Formula & Case & Functional & Remark & Result \\
\hline
clean Mo(110) surface & reaction Hthd → C11H19O2* + H* (by C-H scission; Hthd = 2,2,6,6-tetramethyl-3,5-heptanedione (enol)), 1.54 nm² cell & r2SCAN+rVV10 & - & dTS(C–H) of the bond cleaved in the reaction 1.55 angstrom; lower bound on the imaginary frequency along the reaction coordinate at the transition state 1104 cm⁻¹ \\
Ru(0001), with a quarter layer of O in hcp hollows (2×2) & reaction SiMe3(NMe2) → C5H14NSi* + H* (by C-H scission, on the surface's metal atoms; SiMe3(NMe2) = (dimethylamino)trimethylsilane), 1.01 nm² cell & r2SCAN+rVV10 & - & dTS(C–H) of the bond cleaved in the reaction 1.75 angstrom; lower bound on the imaginary frequency along the reaction coordinate at the transition state 729 cm⁻¹; ΔZPE‡ relative to the separated reactants -0.15 eV \\
clean W(110) surface & reaction IMe → C5H7N2* + H* (by C-H scission; IMe = 1,3-dimethylimidazol-2-ylidene), 1.13 nm² cell & r2SCAN+rVV10 & - & dTS(C–H) of the bond cleaved in the reaction 1.48 angstrom; lower bound on the imaginary frequency along the reaction coordinate at the transition state 1194 cm⁻¹; ΔZPE‡ relative to the separated reactants -0.21 eV \\
clean Cu(111) surface & reaction SiH3(NiPr2) → C6H16NSi* + H* (by C-H scission; SiH3(NiPr2) = (diisopropylamino)silane), 0.88 nm² cell & r2SCAN+rVV10 & - & dTS(C–H) of the bond cleaved in the reaction 1.87 angstrom; lower bound on the imaginary frequency along the reaction coordinate at the transition state 508 cm⁻¹ \\
stepped silicon (001)-(2×1) surface, rebonded SB edge structure, all other surface sites capped by H & reaction CH3* + H* → CH4(g) (recombinative desorption) at the two atoms of the upper terrace's last dimer (Ge-CH3 and Ge-H), 4.73 nm² cell & r2SCAN+rVV10 & - & transition-state interatomic distance of the C–H bond made in the reaction 1.46 angstrom; d(Ge–C) at the TS (bond cleaved) 2.22 angstrom; d(Ge–H) at the TS (bond cleaved) 1.92 angstrom; νi(TS), lower bound 1318 cm⁻¹ \\
otherwise bare Si(001)-(2×1) & reaction CH3* + H* → CH4(g) (recombinative desorption) at neighbouring atoms of two dimers in one row (Si-CH3 and Si-H), 2.36 nm² cell & r2SCAN+rVV10 & - & transition-state interatomic distance of the C–H bond made in the reaction 1.41 angstrom; d(Si–C) at the TS (bond cleaved) 2.10 angstrom; d(Si–H) at the TS (bond cleaved) 1.91 angstrom; νi(TS), lower bound 1314 cm⁻¹ \\
clean Pt(111) surface & reaction C2H5O* → C2H4O + H* at a full inhibitor layer of ethanol (bound by EtOH → C2H5O* + ½ H2; 4.2 per nm²), 1.67 nm² cell & r2SCAN+rVV10 & other bonds change too & dTS(C–H) of the bond cleaved in the reaction 1.52 angstrom; dTS(C–Pt) of the bond cleaved in the reaction 3.04 angstrom; lower bound on the imaginary frequency along the reaction coordinate at the transition state 352 cm⁻¹; ZPE correction to the barrier -0.18 eV \\